At the r2SCAN level, platinum at the iridium position (site 2 of 3) in Ge3 Ir4 La2 Ni1 in P$\bar{4}$m2 (substituted fraction x = 1/12) shows a density of states within about 0.4 eV of the Fermi level of 0.623 states/eV per atom.

According to HISS+SOC, nickel at the silicon position in Ba1 Si2 in P6/mmm (substituted fraction x = 1/24) has a density of states within about 0.4 eV of the Fermi level of 0.344 states/eV per atom.

According to HSE03, a neutral yttrium monovacancy (16-fold site) in Rh1 Si3 Y3 in P$\bar{1}$ (supercell of 28 atoms) has a density of states within about 0.4 eV of the Fermi level of 0.500 states/eV per atom.

According to HSEsol, In1 Pd1 in C2/m has a density of states within about 0.4 eV of the Fermi level of 0.308 states/eV per atom.

According to HSEsol, a neutral tantalum monovacancy (14-fold site) in Ta4 V3 in P6/mmm (supercell of 28 atoms) has a density of states within about 0.4 eV of the Fermi level of 0.750 states/eV per atom.

According to PBEsol, phosphorus at the nitrogen position (site 2 of 3) in Hf5 N5 Sc1 in P$\bar{1}$ (substituted fraction x = 1/15) has a density of states within about 0.4 eV of the Fermi level of 0.324 states/eV per atom.

At the AM05 level, germanium at the aluminum position in Al2 C1 N1 Sc6 in I4/mmm (substituted fraction x = 1/6) shows a density of states within about 0.4 eV of the Fermi level of 0.389 states/eV per atom.

At the HISS level, cadmium at the indium position (site 2 of 3) in Ag1 Ba2 In4 Zn3 in C222 (substituted fraction x = 1/12) shows a density of states within about 0.4 eV of the Fermi level of 0.449 states/eV per atom.

According to r2SCAN+SOC, Zn substituting for Ga in RuPdGaAl in Pmmm (1 in 8) has a density of states within about 0.4 eV of the Fermi level of 0.245 states/eV per atom.

According to r2SCAN+D3(BJ), ZrW2MoS8 in Pmm2 has a density of states within about 0.4 eV of the Fermi level of 0.244 states/eV per atom.

According to HSE06, Cd1 Se1 in Fm$\bar{3}$m has a density of states within about 0.4 eV of the Fermi level of 0.135 states/eV per atom.

According to vdW-DF-cx, Pt16 Si9 Zn2 in P1 (dopants far apart) has a density of states within about 0.4 eV of the Fermi level of 0.254 states/eV per atom.

According to r2SCAN+rVV10, Al1 Nb2 V3 in R$\bar{3}$m has a density of states within about 0.4 eV of the Fermi level of 1.046 states/eV per atom.

At the PBEsol level, Ge2 La1 Ni4 in I4/mcm shows a density of states within about 0.4 eV of the Fermi level of 0.696 states/eV per atom.

At the HSE06 level, sulfur at the oxygen position (2-fold site) in Hg1 O6 Pd1 Rh2 in Cmmm (substituted fraction x = 1/18) shows a density of states within about 0.4 eV of the Fermi level of 0.347 states/eV per atom.

According to r2SCAN+SOC, Cu2 Ge1 Te3 in Fdd2 has a density of states within about 0.4 eV of the Fermi level of 0.219 states/eV per atom.